DFT results

α-cristobalite SiO2(101) with 4.9 single silanols per nm², band of the symmetric N-C stretch of CH3 bonded to N (3 modes per cell) at the reacting site after the step Ge-O-H* + Hf(NMe2)4 → Ge-O-Hf(NMe2)3* + HNMe2 (earlier: GeCl4 binds at O-H and loses Cl as HCl, then H2O replaces the grafted group's Cl with OH, releasing HCl (three times)), 1.6 nm² cell; PBEsol (remark: the product may have lower forms); mean length of the bonds involved in the stretch: 1.449 angstrom